Relaxed structures from a DFT study of these cases:
- an O vacancy with added F near the interface of amorphous ZrO2 on amorphous Al2O3
- an O vacancy near the interface of amorphous ZrO2 on amorphous Al2O3

They can include metastable forms and reference structures, such as a clean host or a free molecule. Learned potentials proposed many of the starting structures, and made any amorphous part.

A periodic cell (Al52FO158Zr40, net moment 1 μB), relaxed in HSE06:
251
Lattice="11 0 0 0 11 0 0 0 23.5601" pbc="T T T"
Zr 0.048 6.568 0.146
Al 3.3 7.133 0.118
O 0.734 4.518 0.161
Zr 4.675 2.232 0.439
O 7.24 7.35 0.354
Zr 1.156 9.474 0.415
O 9.644 3.086 0.524
O 2.338 0.157 0.609
O 3.745 5.408 0.575
Zr 8.183 1.771 0.789
Zr 8.138 8.959 1.033
O 10.175 8.305 1.053
Zr 4.535 9.963 1.072
O 1.71 7.555 1.258
O 4.419 7.743 1.45
O 8.641 10.955 1.441
O 7.428 5.071 1.584
O 0.893 1.956 1.694
O 6.372 9.802 1.74
Zr 5.327 5.737 1.934
O 4.38 1.06 2.01
O 5.021 3.647 2.005
O 10.242 5.875 2.106
Zr 0.026 3.829 2.17
O 0.807 9.806 2.404
O 6.994 1.615 2.572
O 3.363 9.852 2.704
Zr 2.114 0.586 2.782
O 1.604 4.325 3.133
Zr 10.668 8.046 3.077
O 8.532 8.94 3.104
Zr 3.002 7.919 3.257
Zr 8.296 5.362 3.39
O 3.938 6.12 3.403
O 6.658 6.714 3.377
Zr 7.448 10.784 3.415
Zr 5.207 2.362 3.606
O 9.493 3.615 3.555
O 1.282 7.083 3.901
O 3.328 1.559 4.144
O 9.07 0.719 4.219
O 6.963 3.943 4.197
O 9.408 6.955 4.39
O 1 0.728 4.475
O 6.098 9.609 4.468
Zr 2.685 4.979 4.65
O 4.433 3.902 4.69
Zr 7.476 7.967 4.867
Zr 8.366 2.507 5.002
O 10.921 8.955 4.972
O 6.489 1.473 5.131
O 3.497 8.403 5.137
Zr 10.416 10.825 5.533
O 1.847 3.394 5.69
O 7.529 6.004 5.698
O 8.517 9.633 5.669
Zr 2.333 1.399 5.986
Zr 5.857 4.75 5.972
Zr 10.907 7.157 6.094
O 1.61 5.933 6.171
Zr 4.796 9.466 6.164
O 10.029 1.948 6.273
O 10.227 5.177 6.303
O 4.136 0.429 6.368
O 4.158 5.882 6.463
O 6.514 8.347 6.648
O 7.742 3.498 6.667
O 1.275 10.87 6.786
O 4.901 3.269 7.179
Zr 0.759 4.13 7.24
Zr 5.761 1.435 7.476
Zr 8.518 5.261 7.516
O 1.125 8.101 7.455
O 7.79 0.834 7.644
O 9.421 7.303 7.65
Zr 7.818 9.734 7.575
O 9.922 10.475 7.594
Zr 2.889 6.905 7.676
O 1.58 2.317 7.943
O 6.446 5.308 7.947
O 5.831 10.377 7.946
O 3.783 8.738 7.959
Zr 9.58 1.622 8.252
O 10.027 3.741 8.424
Zr 0.736 9.879 8.469
O 1.573 5.45 8.55
O 4.059 1.06 9.027
Zr 5.114 4.26 8.998
O 6.195 2.462 9.207
O 4.094 6.073 9.437
O 0.005 0.741 9.536
O 8.599 5.593 9.54
O 8.349 9.256 9.473
Zr 4.308 10.053 9.553
Zr 2.215 1.777 9.838
O 3.251 3.625 9.774
O 2.198 10.456 9.782
Zr 9.45 7.448 9.922
O 0.057 8.699 10.033
O 8.962 2.186 10.107
O 5.738 8.522 10.175
O 2.285 7.386 10.336
Zr 2.177 5.308 10.488
Zr 9.593 4.075 10.616
O 0.855 3.721 10.656
O 5.784 10.963 10.741
Zr 5.457 1.91 11.032
O 5.572 4.07 11.031
O 10.593 6.071 11.102
Zr 4.439 7.301 11.104
Zr 7.254 9.625 11.182
Zr 10.139 0.879 11.472
O 3.587 1.606 11.534
O 3.631 9.133 11.451
O 8.424 7.867 11.593
Zr 1.527 8.934 11.599
O 1.21 1.444 11.805
O 8.167 0.345 11.88
O 8.215 4.484 12.1
Al 6.498 4.848 12.236
O 3.245 5.902 12.222
O 6.14 6.58 12.188
O 10.144 2.771 12.251
O 10.893 10.093 12.259
Al 0.849 3.204 12.391
O 6.335 2.083 12.863
Al 10.739 6.279 12.874
Al 2.615 1.221 13.008
O 1.106 7.452 13.032
Al 7.514 7.36 13.112
O 0.626 4.794 13.231
O 6.915 9.108 13.15
O 2.037 10.406 13.385
Al 7.993 1.335 13.457
O 2.179 2.936 13.573
O 9.059 6.325 13.676
O 9.718 0.727 13.771
Al 2.728 6.55 13.831
O 4.098 0.652 13.925
O 6.582 4.644 13.995
Al 0.228 10.645 14.021
Al 8.369 4.562 14.093
O 3.509 8.172 14.167
Al 5.505 1.559 14.355
O 8.556 2.82 14.363
Al 3.466 9.996 14.467
O 6.91 0.489 14.678
O 4.345 5.896 14.716
Al 6.785 9.718 14.812
O 0.784 1.181 14.936
Al 1.451 3.991 14.9
O 6.727 7.321 14.898
Al 10.121 2.09 14.995
Al 4.877 7.563 15.214
Al 5.404 4.66 15.281
O 1.917 5.739 15.264
O 5.122 9.541 15.446
O 10.743 9.632 15.396
O 5.157 2.873 15.516
O 10.723 3.794 15.455
O 8.154 9.178 15.784
O 8.362 5.188 15.942
O 2.874 10.635 16.014
Al 8.161 7.307 16.063
O 2.164 3.019 16.291
O 9.94 7.036 16.342
Al 1.862 1.104 16.398
O 9.432 1.19 16.354
Al 9.254 10.388 16.52
Al 10.165 5.142 16.589
Al 10.979 8.432 16.687
O 4.37 7.485 16.899
O 5.826 4.892 17.046
Al 2.124 6.193 16.985
Al 4.256 10.214 17.164
Al 5.406 2.505 17.278
O 1.573 7.875 17.33
O 4.91 0.856 17.427
F 0.609 0.549 17.498
O 7.15 2.815 17.493
Al 7.61 4.612 17.484
O 0.633 5.429 17.549
Al 8.43 1.645 17.69
O 7.365 7.188 17.681
O 10.145 9.549 17.824
O 7.92 10.981 17.788
O 2.808 1.46 18.012
Al 2.564 3.39 17.982
O 3.164 5.196 18.013
Al 5.658 7.707 18.036
O 9.502 4.302 18.058
O 5.593 9.448 18.212
O 3.005 9.996 18.479
O 4.397 3.249 18.599
Al 4.884 5.049 18.618
Al 2.134 8.581 18.881
Al 6.99 10.172 18.991
O 1.199 3.477 19.157
Al 0.138 5.008 19.246
O 7.581 5.091 19.217
Al 10.794 10.459 19.247
O 9.06 2.056 19.252
O 5.309 6.626 19.37
Al 8.028 6.906 19.445
Al 2.79 0.412 19.592
O 9.761 6.745 19.639
Al 8.792 3.819 19.743
O 0.652 8.973 19.749
O 7.701 8.774 19.763
O 1 0.574 19.927
O 1.149 6.22 20.144
O 3.032 7.915 20.225
O 6.735 0.396 20.311
O 2.841 1.984 20.516
Al 1.097 2.274 20.459
O 5.352 4.455 20.461
Al 0.008 7.544 20.548
O 9.528 10.836 20.458
Al 4.022 3.233 20.612
Al 8.294 1.28 20.689
O 10.249 4.194 20.715
O 3.833 10.588 20.833
Al 2.691 6.306 21.035
O 7.851 3.037 21.056
Al 5.724 6.07 21.196
O 7.305 6.88 21.176
O 2.987 4.523 21.363
Al 4.014 8.831 21.435
Al 5.349 0.247 21.499
Al 7.302 8.606 21.491
O 5.109 2.227 21.627
O 5.723 9.317 21.752
Al 6.412 3.46 21.875
O 4.34 6.946 21.963
O 0.49 2.429 22.132
Al 9.623 10.635 22.204
O 0.06 8.021 22.26
O 8.548 1.01 22.458
Al 10.35 3.849 22.555
O 6.373 5.063 22.625
O 8.495 9.33 22.561
O 1.961 6.345 22.677
O 9.433 5.48 22.942
Al 2.5 4.541 23.138
O 3.155 8.927 23.086
O 0.111 10.94 23.057
O 5.143 0.34 23.261
Al 1.297 1.542 23.528
O 6.619 2.688 23.524
O 2.799 2.776 23.466
Al 7.758 5.737 23.495

A periodic cell (Al52FO158Zr40, charge -1), relaxed in HSE06:
251
Lattice="11 0 0 0 11 0 0 0 23.5601" pbc="T T T"
O 7.232 7.588 -0.002
Zr 0.045 6.598 0.117
Al 3.297 7.146 0.111
O 0.732 4.55 0.16
Zr 4.69 2.23 0.414
Zr 1.169 9.493 0.401
O 9.638 3.141 0.53
O 2.349 0.172 0.61
O 3.715 5.42 0.591
Zr 8.209 1.784 0.751
O 10.177 8.319 1.04
Zr 8.181 9.058 1.022
Zr 4.562 9.959 1.076
O 1.716 7.568 1.259
O 4.436 7.735 1.443
O 8.694 10.972 1.407
O 7.405 5.331 1.457
O 0.905 1.977 1.69
O 6.395 9.828 1.762
Zr 5.281 5.722 1.94
O 4.373 1.065 2.002
O 5.037 3.653 1.991
O 10.239 5.901 2.091
Zr 0.061 3.856 2.158
O 0.804 9.819 2.4
O 6.989 1.606 2.481
O 3.365 9.845 2.693
Zr 2.131 0.595 2.774
Zr 10.638 8.077 3.073
O 8.542 8.95 3.098
O 1.61 4.346 3.175
Zr 8.308 5.402 3.27
Zr 2.973 7.92 3.261
O 3.912 6.121 3.42
O 6.644 6.724 3.398
O 9.502 3.658 3.504
Zr 7.447 10.819 3.479
Zr 5.234 2.345 3.576
O 1.234 7.134 3.931
O 9.136 0.775 4.128
O 3.339 1.566 4.138
O 6.991 3.98 4.138
O 9.366 6.935 4.37
O 1.023 0.725 4.481
O 6.062 9.575 4.454
O 4.475 3.872 4.713
Zr 2.731 4.947 4.699
Zr 8.387 2.545 4.942
Zr 7.457 7.963 4.855
O 6.59 1.401 4.95
O 10.843 8.963 4.991
O 3.473 8.4 5.135
Zr 10.395 10.861 5.511
O 8.428 9.771 5.607
O 1.871 3.37 5.722
O 7.467 6.044 5.779
Zr 2.353 1.374 5.994
Zr 5.875 4.721 6.018
Zr 10.921 7.148 6.072
O 1.619 5.917 6.173
Zr 4.791 9.449 6.16
O 4.171 0.411 6.322
O 9.986 1.933 6.267
O 10.226 5.177 6.306
O 4.154 5.85 6.482
O 7.734 3.519 6.612
O 6.525 8.362 6.647
O 1.272 10.86 6.793
O 4.912 3.216 7.238
Zr 0.742 4.116 7.25
Zr 8.503 5.278 7.51
O 1.111 8.083 7.453
O 9.401 7.32 7.622
Zr 7.803 9.753 7.564
O 9.896 10.476 7.571
O 7.734 0.846 7.718
Zr 5.671 1.376 7.659
Zr 2.877 6.882 7.706
O 1.515 2.297 7.956
O 6.437 5.224 8.02
O 3.761 8.71 7.965
O 5.801 10.319 7.981
Zr 9.56 1.613 8.265
O 10.001 3.727 8.416
Zr 0.705 9.87 8.467
O 1.544 5.436 8.557
O 3.933 0.969 8.918
Zr 5.093 4.189 9.087
O 6.101 2.382 9.367
O 10.962 0.709 9.548
O 8.605 5.598 9.531
O 4.082 6.029 9.469
O 8.326 9.263 9.469
Zr 4.257 10.013 9.584
Zr 2.186 1.766 9.842
O 3.196 3.61 9.779
O 2.146 10.407 9.823
Zr 9.429 7.451 9.913
O 0.034 8.685 10.028
O 8.946 2.182 10.115
O 5.713 8.505 10.194
O 2.273 7.378 10.305
Zr 2.128 5.31 10.506
Zr 9.585 4.068 10.616
O 0.824 3.703 10.651
O 5.732 10.952 10.73
O 5.514 4.014 11.143
O 10.601 6.06 11.088
Zr 4.422 7.271 11.12
Zr 7.223 9.626 11.178
Zr 5.521 1.871 11.305
Zr 10.101 0.88 11.508
O 3.601 1.569 11.522
O 3.605 9.101 11.477
O 8.414 7.858 11.579
Zr 1.494 8.937 11.598
O 1.21 1.435 11.797
O 8.1 0.381 11.901
O 8.194 4.45 12.082
O 3.217 5.898 12.226
O 6.136 6.566 12.176
O 10.137 2.775 12.258
Al 6.492 4.843 12.273
O 10.866 10.089 12.268
Al 0.844 3.186 12.395
Al 10.739 6.263 12.863
Al 2.639 1.203 13.016
O 1.085 7.447 13.021
O 6.293 2.032 13.11
Al 7.517 7.337 13.103
O 6.918 9.079 13.127
O 0.653 4.791 13.211
O 2.008 10.413 13.388
Al 7.956 1.308 13.548
O 2.156 2.895 13.585
O 9.063 6.295 13.651
O 9.731 0.736 13.767
Al 2.708 6.537 13.845
O 4.107 0.598 13.934
O 6.617 4.695 14.019
Al 8.386 4.548 14.122
Al 0.223 10.645 14.055
O 3.449 8.16 14.19
O 8.564 2.809 14.405
Al 3.425 9.973 14.475
O 6.99 0.362 14.728
O 4.349 5.917 14.691
Al 5.465 1.36 14.762
Al 6.805 9.608 14.821
Al 1.462 3.965 14.922
O 6.734 7.344 14.899
O 0.757 1.153 15.036
Al 10.124 2.075 15.036
Al 4.848 7.57 15.23
Al 5.412 4.695 15.283
O 1.927 5.715 15.279
O 10.718 3.802 15.446
O 5.115 9.469 15.415
O 10.749 9.607 15.409
O 5.109 2.975 15.511
O 8.181 9.126 15.802
O 8.372 5.2 15.952
O 2.856 10.614 16.025
Al 8.172 7.285 16.09
O 2.136 3.018 16.302
O 9.962 7.008 16.32
O 9.413 1.154 16.373
Al 1.854 1.077 16.502
Al 10.186 5.146 16.598
Al 9.243 10.342 16.558
O 5.209 0.825 16.704
Al 10.992 8.399 16.692
O 4.378 7.447 16.924
O 5.859 4.952 17.041
Al 2.156 6.165 17.01
Al 4.341 10.303 17.093
Al 5.397 2.469 17.218
O 1.608 7.869 17.32
O 7.145 2.815 17.472
Al 7.615 4.601 17.478
F 0.54 0.375 17.577
O 0.644 5.444 17.565
Al 8.392 1.612 17.694
O 7.381 7.232 17.713
O 10.105 9.445 17.84
O 7.966 10.932 17.866
O 2.729 1.476 18.044
Al 2.555 3.296 18.004
O 3.179 5.139 18.039
O 9.517 4.318 18.063
Al 5.663 7.73 18.054
O 5.632 9.489 18.206
O 3.106 10.038 18.455
O 4.454 3.177 18.572
Al 4.906 5.021 18.595
Al 2.204 8.629 18.831
Al 7.045 10.108 19.075
O 9.041 2.082 19.233
O 1.183 3.498 19.189
O 7.585 5.097 19.201
Al 10.825 10.482 19.175
Al 0.143 5.02 19.257
O 5.315 6.621 19.375
Al 8.034 6.912 19.474
Al 2.768 0.462 19.556
Al 8.789 3.834 19.733
O 9.773 6.774 19.651
O 0.712 9.006 19.701
O 7.644 8.705 19.916
O 0.989 0.574 19.988
O 1.151 6.234 20.154
O 3.052 7.93 20.201
O 6.73 0.408 20.316
O 5.35 4.439 20.421
O 9.53 10.848 20.391
O 2.836 2.004 20.546
Al 1.093 2.28 20.469
Al 0.04 7.594 20.514
Al 4.022 3.235 20.613
Al 8.292 1.296 20.662
O 10.226 4.22 20.726
O 3.828 10.61 20.829
O 7.834 3.058 21.043
Al 2.695 6.325 21.021
Al 5.683 6.054 21.155
O 7.336 6.751 21.218
O 3.009 4.545 21.369
Al 4.01 8.852 21.424
Al 5.355 0.222 21.5
O 5.099 2.241 21.652
Al 7.29 8.48 21.721
O 5.715 9.315 21.781
Al 6.404 3.47 21.872
O 4.331 6.957 21.956
O 0.492 2.471 22.145
Al 9.68 10.678 22.133
O 0.095 8.07 22.242
O 8.617 1.064 22.419
Al 10.336 3.881 22.55
O 6.271 5.064 22.631
O 8.553 9.42 22.554
O 1.961 6.363 22.668
O 9.424 5.542 22.92
O 0.148 10.973 23.035
Al 2.496 4.553 23.126
O 3.154 8.938 23.088
O 5.166 0.342 23.266
Al 7.697 5.9 23.282
Al 1.306 1.556 23.517
O 6.638 2.705 23.515
O 2.809 2.793 23.473

A periodic cell (Al52FO158Zr40, charge -1), relaxed in HSE06:
251
Lattice="11 0 0 0 11 0 0 0 23.5601" pbc="T T T"
Al 3.317 7.132 0.044
Zr 0.065 6.577 0.126
O 0.729 4.527 0.151
Zr 4.652 2.253 0.429
O 7.162 7.327 0.426
Zr 1.145 9.477 0.377
O 9.632 3.092 0.509
O 2.326 0.163 0.585
O 3.752 5.415 0.553
Zr 8.169 1.778 0.755
Zr 8.115 8.937 1.04
Zr 4.513 9.974 1.017
O 10.144 8.288 1.054
O 1.69 7.564 1.24
O 4.405 7.758 1.404
O 8.606 10.959 1.438
O 7.448 5.063 1.554
O 0.881 1.956 1.684
O 6.344 9.807 1.716
Zr 5.352 5.769 1.886
O 4.372 1.085 1.998
O 5.031 3.674 1.996
O 10.26 5.87 2.105
Zr 0.025 3.836 2.162
O 0.801 9.807 2.384
O 6.995 1.651 2.567
O 3.361 9.867 2.662
Zr 2.104 0.588 2.765
O 1.605 4.321 3.132
Zr 10.691 8.038 3.065
O 8.523 8.959 3.109
Zr 3.015 7.927 3.208
Zr 8.299 5.367 3.357
O 3.956 6.136 3.373
O 6.677 6.72 3.366
Zr 7.431 10.807 3.357
O 9.492 3.61 3.547
Zr 5.196 2.4 3.602
O 1.315 7.068 3.875
O 3.319 1.575 4.132
O 6.972 3.976 4.205
O 9.021 0.695 4.271
O 9.417 6.959 4.381
O 0.99 0.736 4.462
O 6.139 9.658 4.481
Zr 2.677 5.023 4.633
O 4.425 3.934 4.694
Zr 7.489 7.983 4.871
Zr 8.355 2.522 5.013
O 10.961 8.958 4.953
O 3.526 8.452 5.079
O 6.452 1.541 5.155
Zr 10.422 10.818 5.539
O 1.855 3.425 5.69
O 7.52 6.04 5.733
O 8.591 9.545 5.732
Zr 2.328 1.424 5.971
Zr 5.847 4.783 5.985
Zr 10.896 7.172 6.105
O 1.605 5.962 6.176
Zr 4.792 9.493 6.156
O 10.038 1.97 6.274
O 10.223 5.188 6.306
O 4.128 0.46 6.373
O 4.155 5.927 6.468
O 6.501 8.382 6.648
O 7.742 3.514 6.678
O 1.277 10.887 6.775
O 4.897 3.298 7.196
Zr 0.759 4.147 7.239
Zr 5.764 1.467 7.476
Zr 8.514 5.27 7.53
O 1.123 8.128 7.456
O 7.798 0.854 7.625
Zr 7.816 9.755 7.585
O 9.935 10.51 7.611
Zr 2.882 6.93 7.705
O 9.443 7.29 7.679
O 1.581 2.336 7.949
O 3.78 8.771 7.946
O 6.442 5.319 7.963
O 5.83 10.412 7.95
Zr 9.593 1.641 8.257
O 10.034 3.756 8.439
Zr 0.751 9.909 8.47
O 1.558 5.472 8.552
O 4.052 1.084 9.045
Zr 5.119 4.266 9.026
O 6.197 2.472 9.231
O 4.107 6.088 9.451
O 8.357 9.267 9.469
O 0.028 0.772 9.553
O 8.588 5.598 9.555
Zr 4.321 10.079 9.55
O 3.239 3.662 9.763
O 2.205 10.482 9.785
Zr 2.23 1.819 9.856
Zr 9.463 7.449 9.919
O 0.054 8.731 10.027
O 8.963 2.188 10.113
O 5.751 8.541 10.18
O 2.302 7.426 10.283
Zr 2.168 5.339 10.49
Zr 9.582 4.079 10.636
O 0.872 3.736 10.689
O 5.812 10.982 10.743
Zr 5.499 1.924 11.092
O 5.55 4.067 11.066
O 10.596 6.075 11.101
Zr 4.444 7.33 11.114
Zr 7.278 9.644 11.188
O 3.641 9.174 11.43
Zr 10.18 0.894 11.492
O 3.615 1.676 11.577
O 8.432 7.871 11.581
Zr 1.534 8.98 11.57
O 1.24 1.476 11.845
O 8.225 0.345 11.933
O 8.184 4.463 12.118
O 10.145 2.793 12.248
O 3.217 5.936 12.206
O 6.139 6.58 12.183
Al 6.47 4.847 12.276
O 10.914 10.11 12.282
Al 0.85 3.226 12.436
O 6.383 2.074 12.912
Al 10.738 6.313 12.878
O 1.093 7.51 12.951
Al 2.653 1.263 13.059
Al 7.526 7.352 13.1
O 6.937 9.106 13.132
O 0.626 4.828 13.239
O 2.064 10.447 13.401
Al 8.07 1.357 13.501
O 2.128 2.941 13.684
O 9.053 6.318 13.656
O 9.844 0.784 13.806
Al 2.708 6.638 13.813
O 4.143 0.65 13.946
O 6.539 4.628 14.029
O 3.607 8.188 14.037
Al 8.331 4.556 14.125
Al 0.273 10.629 14.068
Al 5.562 1.529 14.434
O 8.63 2.829 14.421
Al 3.543 9.971 14.409
O 6.999 0.478 14.686
O 4.288 5.891 14.699
Al 6.837 9.715 14.795
Al 1.491 4.209 14.906
O 6.753 7.284 14.859
Al 10.207 2.087 15.104
O 0.858 1.124 15.151
O 1.749 6.037 15.189
Al 4.913 7.545 15.172
Al 5.319 4.643 15.315
O 5.186 9.502 15.389
O 10.798 9.597 15.445
O 5.148 2.865 15.525
O 10.833 3.77 15.534
O 8.185 9.141 15.752
O 8.352 5.152 15.933
Al 8.178 7.272 16.036
O 2.922 10.403 15.995
O 9.94 6.973 16.268
O 9.483 1.138 16.415
O 2.482 4.053 16.4
Al 1.794 0.618 16.556
Al 10.156 5.122 16.615
Al 9.27 10.299 16.583
Al 0.005 8.311 16.706
O 4.451 7.458 16.857
Al 2.15 5.97 17.003
O 5.79 4.929 17.065
Al 4.374 10.194 17.125
O 5.157 0.739 17.22
Al 5.369 2.408 17.276
O 1.613 7.802 17.332
O 7.122 2.811 17.506
Al 7.573 4.612 17.49
F 0.534 0.043 17.605
O 0.553 5.493 17.625
Al 8.392 1.616 17.685
O 7.415 7.152 17.663
O 2.494 1.599 17.811
O 7.962 10.929 17.814
O 10.027 9.311 17.865
Al 2.505 3.39 18.021
O 9.439 4.274 18.048
Al 5.71 7.66 18.008
O 5.593 9.385 18.229
O 3.001 10.066 18.412
O 3.13 5.395 18.462
O 4.357 3.227 18.565
Al 4.871 5.063 18.662
Al 2.178 8.582 18.808
Al 6.968 10.15 18.981
O 9.051 2.015 19.247
O 1.104 3.522 19.175
O 7.565 5.081 19.245
Al 10.758 10.373 19.223
Al 0.078 5.052 19.298
O 5.438 6.642 19.396
Al 2.702 0.477 19.479
Al 8.005 6.889 19.468
Al 8.753 3.778 19.726
O 9.738 6.749 19.687
O 0.702 8.961 19.734
O 7.651 8.741 19.773
O 0.923 0.575 19.924
O 1.074 6.207 20.245
O 3.052 7.908 20.165
O 6.705 0.375 20.298
O 2.793 2.016 20.398
Al 1.028 2.277 20.424
O 5.332 4.454 20.452
O 9.492 10.762 20.45
Al 3.989 3.24 20.562
Al 0.006 7.574 20.559
Al 8.271 1.242 20.671
O 10.171 4.182 20.735
O 3.778 10.62 20.772
Al 2.697 6.264 20.925
O 7.79 2.987 21.018
Al 5.732 6.076 21.189
O 7.33 6.877 21.27
O 2.978 4.502 21.366
Al 3.975 8.854 21.376
Al 5.286 0.269 21.457
Al 7.256 8.619 21.488
O 5.053 2.228 21.596
O 5.676 9.334 21.746
Al 6.37 3.449 21.838
O 4.338 6.948 21.932
O 0.481 2.44 22.122
Al 9.607 10.603 22.195
O 0.07 8.089 22.277
O 8.547 0.994 22.441
Al 10.34 3.86 22.547
O 6.352 5.042 22.617
O 1.972 6.352 22.641
O 8.451 9.318 22.579
O 9.434 5.51 22.947
O 3.132 8.936 23.045
Al 2.494 4.556 23.114
O 0.081 10.95 23.062
O 5.103 0.362 23.229
Al 7.742 5.762 23.444
Al 1.28 1.551 23.513
O 6.599 2.669 23.49
O 2.778 2.784 23.465
